Simulation summary

When W$_{2}$Nb$_{2}$SeS$_{3}$Te$_{4}$ (P3m1, #156) is calculated with rVV10 (remark: doubtful: the cell and its end members may not have kept one structure), the enthalpy of mixing ΔH$_{mix}$ from the P3m1 end members WNbS$_{2}$Te$_{2}$ and WNbSe$_{2}$Te$_{2}$ is 6.745 meV per atom.